* hydroxylated (101) face of α-cristobalite SiO2 with 4.9 OH nm⁻² present as single silanols, band of the Si-O stretch of OH bonded to Si (mixed with the torsion of OH bonded to Si; 2 modes per cell) at the reacting site after the step O-H* + Hf(NEtMe)4 → O-Hf(NEtMe)3* + HNEtMe, computational cell 1.6 nm² in area: rev-vdW-DF2 (remark: not checked against measurements; the product may have lower forms) absolute IR intensity A per cell (E-field perpendicular to the surface) 51 km/mol